With DFT (PBEsol), we obtain for the S_Br defect in Ti₂PBr (#187) (dopant: S, 11.1%) (remark: doubtful: the average over energy may be far from the value at the Fermi level itself, and can even change the other way) a DOS near E_F (about ±0.4 eV) of 0.412 states/eV per atom.

With r2SCAN meta-GGA, we obtain for the W_Hf defect in HfZrC (#31) (1-in-8 replacement) a DOS near E_F (about ±0.4 eV) of 0.523 states/eV per atom.